r2SCAN meta-GGA gives an In atom (bonded to 6 O at 2.12 to 2.32 Å) in a-InGaZnO$_{4}$ (cooling rate 270 K/ps) (defect-free, melt-quenched sample 2) (remark: such values missed their lab check, which had only other elements; a learned potential made the glass) a ¹¹⁵In NQCC (C_Q) of -144 MHz and a η$_{Q}$ of 0.86.